| Crystal | Symmetry | Case | Theory | Remark | (0/-1) charge transition level above the VBM at -2% biaxial strain in the (001) plane [eV] |
|---|---|---|---|---|---|
| AlN | - | B_Al-Si_Al associate, minimum-energy configuration at every charge state | HSE06 | a charge isn't stable at this strain; not checked against measurements | 5.372 |
| hexagonal La2O3 | P-3m1, trigonal | Cu_La defect, minimum-energy configuration at every charge state | HSE06 | the supercell may bias an open shell's anisotropy; it may have changed its form; not checked against measurements | 1.365 |